amorphous oxide with a metal composition of In:Ga:Zn = 10:1:1, O atom (bonded to 3 In; 2.51 Å from the defect) at an O vacancy (charge +2; the missing O was bonded to 4 In; nearest metals In at 2.2 Å, In at 2.5 Å, In at 2.6 Å, In at 2.6 Å and In at 3.7 Å); DFT-r2SCAN (remark: not checked against measurements; a learned potential made the glass; without the cell's charged background, about 0.2 eV higher per unit of positive charge; with the core hole its sign may differ); initial-state O 1s binding-energy shift (relative to its element's mean in the defect-free film) 0.45 eV; initial-state O 1s binding-energy shift (relative to the same atom without the defect) 0.46 eV
silver interstitial in amorphous SiO2, charge state +2, E_F at midgap, averaged over the lowest-energy site of each cell; r2SCAN+rVV10 on r2SCAN geometries (remark: not checked against measurements; a learned potential made the glass; an electronic state is unsure); solution energy (against bulk Ag) 5.60 eV; solution energy (against a free Ag atom) 2.43 eV
bare ruthenium(0001), isopropoxodimethylaluminium adsorbed, cell footprint 1.01 nm²; r2SCAN+rVV10; change in the cell's dipole moment on adsorption (positive if its positive end points outward) 0.70 e Å; change in work function on adsorption -1.29 eV; zero-point correction to the adsorption energy -0.04 eV; harmonic entropy of adsorption (250 °C, 1 bar) -227 J/(mol K)
H-covered Si(111), reaction GeH4(g) + H* → GeH3* + H2(g) (exchange with a surface group; the molecule's Ge atom gives one of its own H atoms to the leaving group, and takes the surface's) at a surface Si atom, cell cross-section 1.15 nm² parallel to the surface; HSE06-D3(BJ)//r2SCAN+rVV10 (remark: not checked against measurements); adsorption energy before reaction (negative if bound) -0.22 eV; reaction energy (from the separated reactants to the separated products) -0.44 eV; reaction energy (from the separated reactants to the adsorbed products, before desorption) -0.48 eV; desorption energy of the gaseous product 0.05 eV
the reactant complex of the gas-phase insertion GeH4 + SiH2 → GeH3SiH3, singlet; PW6B95-D3(BJ)//ωB97X-D3(BJ) (remark: not checked against measurements); enthalpy at 298 K relative to the separated reactants -49.2 kJ/mol
gaseous SnFI3, name: fluorotriiodotin; binary-encounter-Bethe (BEB) theory on Hartree-Fock orbitals with an ωB97M-V threshold (remark: not checked against measurements); total electron-impact ionization cross section at 70 eV 18.1 Å²; total electron-impact ionization cross section at 100 eV 16.8 Å²; total electron-impact ionization cross section at 200 eV 12.6 Å²; total electron-impact ionization cross section at 500 eV 7.04 Å²; total electron-impact ionization cross section at 1000 eV 4.20 Å²
cubic diamond (carbon), Ti_C, charge -1, spin 1/2, about D2d symmetry, nucleus: C with 4 C at 1.49 to 1.56 Å, 2.57 Å from the atom with the most spin, mean of 8 alike; DFT-HSE06; principal ¹³C hyperfine value (smallest in size) 33.5 MHz; principal ¹³C hyperfine value (middle in size) 33.8 MHz; principal ¹³C hyperfine value (largest in size) 37.9 MHz; core-polarization part of the isotropic ¹³C hyperfine coupling -0.24 MHz
underdense amorphous InGaZnO4 of density 4.75 g/cm³, O atom (bonded to 2 In and 1 Ga; 2.57 Å from the defect) at an O vacancy holding one H (charge -1; as H on metal; the missing O was bonded to 2 In and 1 Ga; nearest metals Ga at 1.7 Å, In at 2.6 Å, Ga at 3.2 Å, Zn at 3.3 Å and In at 3.5 Å); DFT-r2SCAN (remark: such values missed their lab check; a learned potential made the glass; it may ionize in a larger cell; metals trap two of the electrons, and in HSE06 such forms are almost never as stable as charge +1); quadrupole coupling C_Q of ¹⁷O 5.19 MHz; field-gradient asymmetry η 0.36
ZrH2 + Cl⁻ channel of DEA to gaseous ZrH2Cl; B2GP-PLYP-D3(BJ)//ωB97X-D3(BJ) (remark: not checked against measurements; a structure keeps a stray imaginary mode); thermochemical threshold energy at 0 K 1.88 eV
gaseous CH3N(CH3)CHCH2, 10 Pa in 100 Pa N2; unimolecular rate theory on r2SCAN-D4//PBE0-D3(BJ) (remark: the same calculation in ωB97M-V missed its lab check on main-group rates; faster routes may be missing); log10 of an upper bound on the total one-step unimolecular decomposition rate in s⁻¹ (100 °C) -16.5; log10 of an upper bound on the total one-step unimolecular decomposition rate in s⁻¹ (200 °C) -9.1; log10 of an upper bound on the total one-step unimolecular decomposition rate in s⁻¹ (300 °C) -4.2; log10 of an upper bound on the total one-step unimolecular decomposition rate in s⁻¹ (400 °C) -0.9; temperature at which an upper bound on the total one-step unimolecular decomposition rate reaches 0.01 s⁻¹ 365 °C
amorphous Ga-Zn oxide (Ga:Zn = 5:1), O atom (bonded to 1 Ga and 2 Zn; 3.33 Å from the defect) at interstitial H (charge +1; as a hydroxyl; nearest metals Ga at 2.5 Å, Zn at 2.6 Å, Ga at 2.8 Å, Ga at 3.4 Å and Zn at 3.5 Å); LAK on r2SCAN geometries (remark: such values missed their lab check; a learned potential made the glass; includes a lasting rearrangement of the glass); quadrupole coupling C_Q of ¹⁷O 4.48 MHz
α-cristobalite SiO2(101) with 4.9 single silanols per nm², etch step (*CH2)(*O)2SiF + CH3F(g) → (*O)2SiF2 + *CH2(CH3) (CH3F breaking the Si-C back bond; CH2 in place of one of the site's O neighbours), 1.63 nm² cell; transition-state theory on r2SCAN+rVV10 (remark: this method missed its lab check on barriers); log10 of the rate of crossing the barrier in s⁻¹ (from the gas at 1 Torr, per free site, 25 °C) -45.1; log10 of the rate of crossing the barrier in s⁻¹ (from the gas at 1 Torr, per free site, 250 °C) -24.8; log10 of the rate of crossing the barrier in s⁻¹ (from the gas at 1 Torr, per free site, 600 °C) -13.8; log10 of the rate constant of crossing the barrier in s⁻¹ (from the adsorbed state, 25 °C) -40.6; log10 of the rate constant of crossing the barrier in s⁻¹ (from the adsorbed state, 250 °C) -18.2; log10 of the rate constant of crossing the barrier in s⁻¹ (from the adsorbed state, 600 °C) -6.2